crystal & space group & system & theory & E$_{vac}$ − E$_{CBM}$ [eV] & experiment \\
\hline
Ba2CdB6O12 & R-3 & (10-11) surface, ending in O over O, from the bulk band edges & DFT-HSE06 & 1.6 & - \\
Cd2SnGeP4 & I-4 & (001) surface, ending in half a plane of P over CdGe, from the bulk band edges & DFT-HSE06 & 4.3 & - \\
Ag3SnP7 & P21/m & (010) surface, ending in AgSnP over Ag, from the bulk band edges & DFT-HSE06 & 3.6 & - \\
Ag$_2$HgS$_4$Si & I$\bar{4}$2m, tetragonal & (101) facet, outermost layer half a layer of Hg, subsurface S, from the bulk band edges & DFT-HSE06 & 4.5 & - \\
Cd$_5$Se$_4$Te & P3m1, trigonal & (10$\bar{1}$0) facet, outermost layer Cd$_5$Te$_2$Se$_3$, subsurface Cd$_5$Se$_5$, from the bulk band edges & r2SCAN+rVV10 & 5.0 & - \\
alpha-Mg$_2$O$_7$P$_2$ & P2$_1$/c, monoclinic & (110) facet, outermost layer O, subsurface 3 O, from the bulk band edges & DFT-r2SCAN & 1.4 & - \\
olivine-type CaGaO$_4$Y & - & (100) facet, outermost layer GaO, subsurface 2 O, from the bulk band edges & DFT-r2SCAN & 2.7 & - \\
Ag$_2$In$_2$S$_3$Te & C2, monoclinic & (20$\bar{1}$) facet, outermost layer Ag, subsurface S, from the bulk band edges & DFT-HSE06 & 4.7 & - \\
Na2Hf(OH)6 & R-3 & (10-14) surface, ending in H over OH, NaOH and O, from the bulk band edges & DFT-HSE06 & -0.1 & - \\
CaF$_6$Ti & Fm$\bar{3}$m, cubic & (111) facet, outermost layer half a layer of Ca, subsurface 3 F, from the bulk band edges & DFT-r2SCAN & 5.2 & - \\
AgLa$_3$S$_7$Si & P6$_3$, hexagonal & (11$\bar{2}$0) facet, outermost layer La, subsurface S, La and 2 S, from the bulk band edges & DFT-r2SCAN & 2.2 & - \\
olivine-type GeMg$_2$S$_4$ & - & (100) facet, outermost layer Mg, subsurface 2 S, from the bulk band edges & DFT-r2SCAN & 4.4 & - \\
Ag$_2$AlInSe$_4$ & I$\bar{4}$, tetragonal & (101) facet, outermost layer Ag, subsurface Se, from the bulk band edges & DFT-HSE06 & 4.4 & - \\
K17Fe5O16 & Cm & (010) surface, ending in K over K and O, from the bulk band edges & r2SCAN+U & -0.6 & - \\
Cu2HgO4 & I41/amd & (105) surface, ending in O over HgO (out of HgO3), 2 Cu (out of 3 Cu) and HgO3, from the bulk band edges & DFT-HSE06 & 5.3 & - \\
cassiterite (O$_2$Sn) & - & (101) facet, outermost layer O, subsurface Sn, from the bulk band edges & DFT-r2SCAN & 6.0 & O2Sn (P42/mnm): electron affinity 4.5 eV \\